{"compound": "Au2CuZr", "space_group": "Fm-3m", "system": "(210)-oriented surface", "method": "r2SCAN meta-GGA", "work function φ [eV]": 4.4}
{"compound": "tetragonal Mo5Si3", "system": "(100)-oriented surface", "method": "r2SCAN+rVV10", "work function φ [eV]": 4.2}
{"compound": "Zr11Te8", "space_group": "P2/m", "system": "(10-1) surface", "method": "r2SCAN+rVV10", "work function φ [eV]": 3.8}
{"compound": "CuBaP", "space_group": "P63/mmc", "system": "(10-12)-oriented surface", "method": "r2SCAN+rVV10", "work function φ [eV]": 2.7}
{"compound": "Ni2YSi2", "space_group": "I4/mmm", "system": "(112)-oriented surface, without spin polarization", "method": "r2SCAN meta-GGA", "work function φ [eV]": 4.3}
{"compound": "ZrGeSb", "space_group": "I4/mmm", "system": "(101)-oriented surface", "method": "r2SCAN+rVV10", "work function φ [eV]": 4.6}
{"compound": "InLu", "space_group": "P4/mmm", "system": "(110)-oriented surface", "method": "DFT (PBE)", "work function φ [eV]": 3.6}
{"compound": "Ni2LaSi2", "space_group": "I4/mmm", "system": "(102)-oriented surface, without spin polarization", "method": "r2SCAN+rVV10", "work function φ [eV]": 4.1}
{"compound": "HgZr2H2", "space_group": "I4/mmm", "system": "(103)-oriented surface", "method": "r2SCAN+rVV10", "work function φ [eV]": 4.2}
{"compound": "CuYC", "space_group": "P42/mmc", "system": "(001)-oriented surface", "method": "r2SCAN meta-GGA", "work function φ [eV]": 2.0}
{"compound": "zeta-Fe2N-type W2C", "system": "(121)-oriented surface", "method": "r2SCAN meta-GGA", "work function φ [eV]": 4.8, "experiment": "W2C (phase not stated): work function = 3.85 eV (polycrystal, carburised W wire, phase presumed W2C, Richardson constant A = 0.35 A/cm2/K2, thermionic emission)"}
{"compound": "CsRu4As3", "space_group": "P4/mmm", "system": "(001) surface", "method": "r2SCAN+rVV10", "work function φ [eV]": 1.4}
{"compound": "YAuSi", "space_group": "P63/mmc", "system": "(0001) surface", "method": "r2SCAN meta-GGA", "work function φ [eV]": 2.0}
{"compound": "BaGe2", "space_group": "P6/mmm", "system": "(100)-oriented surface", "method": "r2SCAN+rVV10", "work function φ [eV]": 3.0}
{"compound": "AuBa", "space_group": "P-6m2", "system": "(11-20)-oriented surface", "method": "DFT (PBE)", "work function φ [eV]": 2.6}
{"compound": "ZrTe", "space_group": "P-6m2", "system": "(11-20) surface", "method": "r2SCAN+rVV10", "work function φ [eV]": 3.7}